Computed values

Within DFT-PBE, α-LiAlO2 (-0.5% uniaxial strain along [0001]) is found to have a theoretical VBM–CBM gap of 6.2 eV.